Calculated properties

Q: What does optB88-vdW give for Na4C4P3N (Fmm2) (remark: doubtful)?
A: The harmonic mean of the directional hole effective masses is 1.564 m0.

Q: What does DFT (PBEsol) give for Au substituting for Cu in CuFeCoGe2 (P2/c) (1 in 6)?
A: The density of electronic states g(E) within roughly 0.4 eV on either side of the Fermi level is 0.681 states/eV per atom.

Task: estimate the SevenNet-0+D3(BJ) (machine-learned potential) result for LaBiO4 (C2/c).
Answer: volume per atom 14.9 Å³ per atom

Q: What does DFT (PBEsol) give for a neutral interstitial C atom in Ru4Al3B2 (P4/mmm) (supercell of 36 atoms)?
A: The density of electronic states g(E) within roughly 0.4 eV on either side of the Fermi level is 0.305 states/eV per atom.

Task: estimate the DFT (PBEsol) result for a neutral vanadium vacancy (site 1 of 2) in TiV5Sb2 (P-4m2) (supercell of 32 atoms).
Answer: density of electronic states g(E) within roughly 0.4 eV on either side of the Fermi level 1.084 states/eV per atom

Q: What does BEEF-vdW give for I incorporated on the Po sublattice in La2PoH4 (R-3m) (1/4 substitution) (remark: doubtful: it includes the strain energy of another functional's geometry)?
A: The substitutional energy is -0.06 eV.

Task: estimate the DFT (PBEsol) result for Y2Fe3Si (P6_3/mmc).
Answer: enthalpy of formation -0.35 eV/atom

Task: estimate the DFT (LDA) result for LaCuO3 (R-3c).
Answer: density of electronic states g(E) within roughly 0.4 eV on either side of the Fermi level 0.252 states/eV per atom